Calculated properties

formula; theory; smallest bond length between C of the adsorbate and Cu of the surface [Å]; d_max(C-C) within the adsorbate [Å]; d_C–O of the adsorbed species [Å]
CCCO/Cu(111) adsorption system; rev-vdW-DF2; 1.98; 1.30; 1.18